DFT results

beta-MoGe2 (I4/mmm, no. 139) | r²SCAN | plasma frequency 2.21 eV | rms Fermi velocity 5.15 ×10⁵ m/s | resistivity times mean free path 55.6 ×10⁻¹⁶ Ω m² | lowest plasma frequency 2.01 eV | highest plasma frequency 2.57 eV | resistivity times mean free path along best axis 43.3 ×10⁻¹⁶ Ω m²
AlNi4Si3 (R3, no. 146) | r²SCAN | plasma frequency 3.10 eV | rms Fermi velocity 4.26 ×10⁵ m/s | resistivity times mean free path 23.4 ×10⁻¹⁶ Ω m² | lowest plasma frequency 3.05 eV | highest plasma frequency 3.13 eV | resistivity times mean free path along best axis 23.3 ×10⁻¹⁶ Ω m²
Ag2Pd4Ba3 (C2/m, no. 12) | r²SCAN | plasma frequency 2.95 eV | rms Fermi velocity 4.39 ×10⁵ m/s | resistivity times mean free path 27.5 ×10⁻¹⁶ Ω m² | lowest plasma frequency 2.38 eV | highest plasma frequency 3.50 eV | resistivity times mean free path along best axis 20.5 ×10⁻¹⁶ Ω m²
LaCo6Ge6 (P6/mmm) | r²SCAN | plasma frequency 1.87 eV | rms Fermi velocity 3.00 ×10⁵ m/s | resistivity times mean free path 44.5 ×10⁻¹⁶ Ω m² | lowest plasma frequency 1.65 eV | highest plasma frequency 2.25 eV | resistivity times mean free path along best axis 32.5 ×10⁻¹⁶ Ω m²
Ir3Rh13 (Amm2, no. 38) | r²SCAN | plasma frequency 6.22 eV | rms Fermi velocity 3.86 ×10⁵ m/s | resistivity times mean free path 5.48 ×10⁻¹⁶ Ω m² | lowest plasma frequency 5.20 eV | highest plasma frequency 7.19 eV | resistivity times mean free path along best axis 4.01 ×10⁻¹⁶ Ω m²
Sn3GaNi12 (P4/mmm, no. 123) | r²SCAN | plasma frequency 1.88 eV | rms Fermi velocity 1.78 ×10⁵ m/s | resistivity times mean free path 29.9 ×10⁻¹⁶ Ω m² | lowest plasma frequency 1.51 eV | highest plasma frequency 2.03 eV | resistivity times mean free path along best axis 25.0 ×10⁻¹⁶ Ω m²
YScIr (Pnma) | r²SCAN | plasma frequency 2.06 eV | rms Fermi velocity 2.20 ×10⁵ m/s | resistivity times mean free path 28.7 ×10⁻¹⁶ Ω m² | lowest plasma frequency 1.83 eV | highest plasma frequency 2.25 eV | resistivity times mean free path along best axis 25.0 ×10⁻¹⁶ Ω m²
YRh2Al9 (I41/amd) | r²SCAN | plasma frequency 2.25 eV | rms Fermi velocity 3.12 ×10⁵ m/s | resistivity times mean free path 34.0 ×10⁻¹⁶ Ω m² | lowest plasma frequency 1.94 eV | highest plasma frequency 2.77 eV | resistivity times mean free path along best axis 24.0 ×10⁻¹⁶ Ω m²
Bi3SnPt (C2/m, no. 12) | r2SCAN+rVV10 | plasma frequency 3.48 eV | rms Fermi velocity 6.86 ×10⁵ m/s | resistivity times mean free path 29.6 ×10⁻¹⁶ Ω m² | lowest plasma frequency 3.20 eV | highest plasma frequency 3.82 eV | resistivity times mean free path along best axis 25.0 ×10⁻¹⁶ Ω m²
Nb14TaZr (Cmmm, no. 65) | r²SCAN | plasma frequency 6.23 eV | rms Fermi velocity 4.38 ×10⁵ m/s | resistivity times mean free path 6.11 ×10⁻¹⁶ Ω m² | lowest plasma frequency 5.57 eV | highest plasma frequency 7.22 eV | resistivity times mean free path along best axis 4.51 ×10⁻¹⁶ Ω m²
BaAu4In6 (P-6m2) | r²SCAN | plasma frequency 4.65 eV | rms Fermi velocity 7.40 ×10⁵ m/s | resistivity times mean free path 18.6 ×10⁻¹⁶ Ω m² | lowest plasma frequency 4.07 eV | highest plasma frequency 5.63 eV | resistivity times mean free path along best axis 13.3 ×10⁻¹⁶ Ω m²
Chevrel phase Mo6ErS8 | r²SCAN | plasma frequency 1.50 eV | rms Fermi velocity 2.08 ×10⁵ m/s | resistivity times mean free path 46.9 ×10⁻¹⁶ Ω m² | lowest plasma frequency 1.03 eV | highest plasma frequency 2.14 eV | resistivity times mean free path along best axis 22.7 ×10⁻¹⁶ Ω m²